Within PET-OMAD-S (machine-learned potential), Ag2BaSiSe4 (I-42m) (+1.5% biaxial strain in the (001) plane) is found to have an elastic strain energy of 2.681 meV atom⁻¹ and a direction-averaged in-plane stress σip (positive for tension) of 1.157 GPa.

Within HSE12, Sr3Ba3P3ICl2 (Cm) is found to have a cell volume per atom of 34.6 Å^3/atom.

the molybdenum zinc indium fluoride MoZnInF6 (P312) was studied in HSE06 hybrid DFT, where its net magnetic moment μ equals 0.33 μ_B/atom.

Within HISS+SOC, the strontium hafnium lead oxide Sr4HfPbO8 (P2/m) (+6.75% shear strain between [001] and [010]) is found to have a calculated band gap of 4.27 eV.

Within rev-vdW-DF2, Ti3SiN2 (P6_3/mmc) (on the lattice of Ti3GeN2) is found to have an average DOS within approximately ±0.4 eV of the Fermi level of 0.430 states/eV per atom.

Within HSE12s, La2InGa3Al4 (Amm2) (+1.6% uniaxial strain along [001], other dimensions held) is found to have an average DOS within approximately ±0.2 eV of the Fermi level of 0.445 states/eV per atom, an elastic strain energy of 1.963 meV atom⁻¹ and a tension-positive uniaxial stress of 1.740 GPa.

the gold cadmium tin telluride Au2CdSnTe4 (I-42m) was studied in DFT (PBEsol), where its average DOS within approximately ±0.2 eV of the Fermi level equals 0.141 states/eV per atom.

Within r2SCAN meta-GGA, the Ni-Au-In compound NiAu4In (P4/mmm) is found to have a wavenumber of the lowest-lying optical phonon at the Brillouin zone centre (negative if imaginary) of 37.66 1/cm.

Within r2SCAN+rVV10, Rb2MnI4 (I4/mmm) is found to have a maximum local spin moment of 4.588 μB.

Within MACE-MPA-0 (machine-learned potential), SnCdCu2SSe3 (Cm) is found to have a cell volume per atom of 24.4 Å^3/atom.

Within DFT-LDA, Rb3TeF (Pm-3m) (+1% biaxial strain in the (001) plane) is found to have a cell volume per atom of 31.1 Å^3/atom.

Within PBEsol+DMFT, the Co-Cu-In compound Co2CuIn (P4/mmm) is found to have a largest local d moment surviving at long times in the paramagnet of 1.161 μB, a maximum equal-time d-shell moment of 1.676 μB and a ratio of the quasiparticle effective mass to the band mass of 4.062.

Within optB88-vdW, the Zr-Nb-Ru compound ZrNbRu2 (P4/mmm) is found to have a cell volume per atom of 16.7 Å^3/atom.

Si (C2/m) (+1% uniaxial strain along [100]) was studied in r2SCAN meta-GGA, where its wavenumber of the lowest-lying optical phonon at the Brillouin zone centre (negative if imaginary) equals 100.5 1/cm, its isotropic average of the lattice thermal conductivity tensor at 300 K equals 63.93 W/mK and its average lattice thermal conductivity of the isotopically pure crystal at 300 K equals 66.61 W/mK. Experiment gives unstrained Si (Fd-3m) a thermal conductivity of 1.57 W/(cm K), or 157 W/(m K) (rounded guide value).

SrNiSeO6 (P312) was studied in r2SCAN meta-GGA, where its static k value equals 10.3.

Within DFT (PBEsol), zirconium monogermanide (P2_1/m) is found to have a cell volume per atom of 18.3 Å^3/atom.

ScNi2Zn (Immm) was studied in r2SCAN meta-GGA, where its cell volume per atom equals 13.4 Å^3/atom.

the Ni-Cu-Al compound NiCuAl2 (R3m) was studied in r2SCAN meta-GGA, where its product of resistivity and electron mean free path along the c direction equals 10.88 10⁻¹⁶ Ω m².

Ba2IrNiO6 (Fm-3m) (+3% biaxial strain in the (001) plane) was studied in r2SCAN+rVV10, where its net magnetic moment μ equals 0.50 μ_B/atom.

ordered W0.25Mo0.75S1.5Te0.5 (P3m1) (+2.4% biaxial strain in the (0001) plane) was studied in rVV10, where its wavenumber of the lowest-lying optical phonon at the Brillouin zone centre (negative if imaginary) equals 15.92 1/cm.

Within DFT (PBEsol), the Ca-Cu compound CaCu (Cmcm) is found to have an average DOS within approximately ±0.2 eV of the Fermi level of 0.538 states/eV per atom, a Fermi-surface average of vF of 5.402 10⁵ m/s, an orientationally averaged unscreened plasma frequency of 4.865 eV and a direction-averaged ρλ of 13.47 10⁻¹⁶ Ω m².

the tantalum vanadium molybdenum oxide TaV2MoO6 (R3) was studied in vdW-DF-cx (remark: doubtful: it relaxed to a cell whose proportions differ from the given one's by over 8%), where its maximum local spin moment equals 1.822 μB.

Within PET-OMat-S (machine-learned potential), the Al-Zn compound AlZn3 (R-3m) (remark: doubtful: the cells may differ in a second way, such as a distortion that only some of them made, so their differences needn't come from the stated change) is found to have a wavenumber of the lowest-lying optical phonon at the Brillouin zone centre (negative if imaginary) of 95.49 1/cm.

Within r2SCAN meta-GGA, ordered CdS0.75Te0.25 (P3m1) (remark: doubtful) is found to have a κL perpendicular to c at 300 K of 4.603 W/mK.